Computed values

compound & space group & theory & remark & result \\
\hline
AuAsSe4 & P-1, No. 2 & rVV10 & doubtful & harmonic mean of the directional hole effective masses 0.727 m0 \\
ZnSiSb2 & I-42d, No. 122 & r²SCAN & - & harmonic mean of the directional hole effective masses 0.124 m0 \\
Cs3Nb2BiO9 & P-3m1, No. 164 & r²SCAN & doubtful & harmonic mean of the directional hole effective masses 1.445 m0 \\
CsLu2F7 & Cmmm, No. 65 & r²SCAN & doubtful: two programs disagree under PBEsol & harmonic mean of the directional hole effective masses 3.986 m0 \\
Ga2AsPSe6Te2 & P1, No. 1 & HLE17 & doubtful & harmonic mean of the directional hole effective masses 0.364 m0 \\
CuAl3Sb2Te2 & P-4m2, No. 115 & SOGGA & - & harmonic mean of the directional hole effective masses 0.221 m0 \\
SnSi5 & I-4m2, No. 119 & r²SCAN & - & harmonic mean of the directional hole effective masses 0.190 m0 \\
Ag2HgSiS2Se2 & Fmm2, No. 42 & r²SCAN & - & harmonic mean of the directional hole effective masses 0.682 m0 \\
BaZn2O3 & Immm, No. 71 & PBEsol+D3 & - & harmonic mean of the directional hole effective masses 0.890 m0 \\
Y2H2Te3Se & Pm & rVV10 & - & harmonic mean of the directional hole effective masses 0.333 m0; Hill shear modulus 14.21 GPa; Hill-averaged Young's modulus 35.41 GPa; max. Γ phonon freq. (computed cell) 1986 cm^-1; mixing enthalpy with respect to P21/m YHSe2 and P21/m YHTe2 10.34 meV atom⁻¹; Poisson's ratio (Voigt–Reuss–Hill average) 0.246 \\
MgCd5S4Te2 & Cm & WC & doubtful & harmonic mean of the directional hole effective masses 0.317 m0 \\
AlB4N5 & I-4, No. 82 & PBEsol+D3 & - & harmonic mean of the directional hole effective masses 0.595 m0 \\
BaSn2O3 & C2/c, No. 15 & TASK & - & harmonic mean of the directional hole effective masses 0.826 m0 \\
BaSr2ZrSn2O9 & P3m1, No. 156 & r²SCAN & doubtful & harmonic mean of the directional hole effective masses 1.185 m0 \\
SrSnF6 & R-3, No. 148 & r²SCAN & doubtful & harmonic mean of the directional hole effective masses 6.617 m0 \\
ScGaCO & P6_3mc, No. 186 & MS0 & - & harmonic mean of the directional hole effective masses 0.503 m0 \\